First-principles data

Compound  Space group  Case  Method  Remark  Result
BaPdSi2  R-3m  -  r²SCAN  -  E_f -0.62 eV atom⁻¹
aluminum niobate (AlNbO4)  P21/c  -  PBEsol0  -  theoretical lowest direct bandgap 3.952 eV
HfPdAgGa  F-43m  -  MACE-MPA-0 (machine-learned potential)  without LO-TO splitting  maximum zone-center phonon frequency (no LO-TO splitting) 150 cm^-1
In2SSe5  P1  -  optB86b-vdW  doubtful: it includes the strain energy of another functional's geometry  energy relative to the composition-weighted average of InSe3 and InS3 in their P1 forms -5.971 meV atom⁻¹
PdTa3Zn2  P4/mmm  -  HSE06  -  mean atomic volume 16.2 Å³ per atom
MoTaW4  Cmm2  -  MACE-MPA-0 (machine-learned potential)  without LO-TO splitting  maximum zone-center phonon frequency (no LO-TO splitting) 222 cm^-1
Al2B4Hf3  R32  +1.6% strain applied along the [1-100] axis  PET-OMAD-S (machine-learned potential)  -  strain energy 2.688 meV atom⁻¹; stress along the uniaxial loading direction (positive for tension) 4.376 GPa
WSSe  C2/m  -  r2SCAN+SOC  -  density of states within about 0.2 eV of the Fermi energy 0.318 states/eV per atom
SSc4  R-3m  -  PBEsol  without LO-TO splitting  maximum zone-center phonon frequency (no LO-TO splitting) 361 cm^-1
RhV  Cmcm  -  PBEsol  -  electron-phonon coupling constant λ 0.455; electronic mean free path at T = 300 K 8.911 nm
Al8HfTi3  P3m1  -  PBEsol  -  c33 229.8 GPa; c44 77.84 GPa; ν (Hill average) 0.204; aggregate compressional wave velocity VP 7.137 km/s; aggregate shear-wave velocity VS 4.354 km/s; ΘD (elastic) 568.0 K
Ba4SeTe3  Pmmm  -2.4% biaxial strain in the (001) plane, other dimensions held  r2SCAN+D4  without LO-TO splitting  maximum zone-center phonon frequency (no LO-TO splitting) 130 cm^-1
LaInSe2  R3m  -  HISS  -  theoretical lowest direct bandgap 2.512 eV
Fe5Sn  Cmmm  -  PBEsol+DMFT  -  maximum long-time d-shell magnetic moment in the paramagnetic phase 2.333 μ_B; largest equal-time local magnetic moment of any d shell 2.622 μ_B
BrCl2CsSn  Cm  -  PBEsol+D3  -  frequency of the lowest Γ-point optical mode (negative values denote imaginary frequencies) 21.32 cm^-1
Ca2LaO6Ru  P-1  lattice parameters set to Ba2LaRuO6 values  B3PW91  -  largest single-site spin moment (m_max) 2.214 μ_B